DFT results

[r2SCAN+rVV10 with HSE06 band edges] I-42m Cu2CdSnTe4(101) on P42/nmc ZrO2(101): valence band lineup (Cu2CdSnTe4 measured from ZrO2) = 4.00 eV, conduction band lineup (Cu2CdSnTe4 measured from ZrO2) = -1.18 eV